First-principles data

Crystal & Space group & Method & Modulus of elasticity in shear [GPa] & Tensile modulus [GPa] \\
\hline
LaCuGe2 & Cmcm & DFT-r2SCAN & 47 & 120 \\
In$_2$SnS & I$\bar{4}$2d & r2SCAN+rVV10 & 17 & 46 \\